Simulation summary

InGaSTe (C2); DFT (PBE); Ga–neighbour distance averaged over the 2 closest atoms: 2.572 Å